First-principles data

| Crystal | Case | Functional | Remark | Electron affinity [eV] |
|---|---|---|---|---|
| GaIn₃SSe₃ | neutral V_Se (site 3 of 3) in a sheet, simulation box of 32 atoms | DFT-PBEsol | doubtful | 4.36 |